First-principles data

* Li2Ca7TlN2 (No. 65): r2SCAN meta-GGA formation energy -0.6 eV per atom
* Rb8As2Se (No. 71): r2SCAN+rVV10 formation energy -0.6 eV per atom
* CrRu3Ga2 (P4/mmm): r2SCAN meta-GGA formation energy -0.2 eV per atom
* HoNi5Ge3 (No. 62): r2SCAN meta-GGA formation energy -0.5 eV per atom
* CaCu2Ga3 (No. 191): r2SCAN meta-GGA formation energy -0.3 eV per atom
* CePu3I8 (No. 12): r2SCAN+rVV10 formation energy -1.4 eV per atom
* Tb2Ni2Sn (No. 71): r2SCAN meta-GGA formation energy -0.6 eV per atom
* AuSn2GeTe4 (P2/m): r2SCAN+rVV10 formation energy -0.1 eV per atom